Calculated properties

## grain boundary diffusion of Si along the Σ5 (210)[001] symmetric tilt grain boundary in fcc Cu
DFT-PBEsol results
remark: the same calculation in r2SCAN missed its lab check
activation energy for diffusion along [001] (including any defect formation energy): 0.84 eV
activation energy for diffusion along [1-20] (including any defect formation energy): 1.08 eV
activation energy in the easiest direction minus the bulk value: -1.02 eV
minimum Q_gb plus segregation energy, relative to lattice diffusion: -1.40 eV

## H diffusing along the Σ7 (321) grain boundary with symmetric tilt about [-111] in face-centred cubic Rh
DFT-PBEsol results
remark: the same calculation in r2SCAN missed its lab check
activation energy for diffusion along [-111] (including any defect formation energy): 0.18 eV
activation energy for diffusion along [1-45] (including any defect formation energy): 0.30 eV
activation energy in the easiest direction minus the bulk value: -0.31 eV
minimum Q_gb plus segregation energy, relative to lattice diffusion: -0.56 eV

## Mo self-diffusion along the Σ3 (111)[1-10] symmetric tilt grain boundary in bcc Mo
DFT-PBEsol results
remark: the same calculation in r2SCAN missed its lab check
activation energy for diffusion along [1-10] (including any defect formation energy): 1.58 eV
activation energy for diffusion along [11-2] (including any defect formation energy): 1.58 eV
activation energy in the easiest direction minus the bulk value: -2.64 eV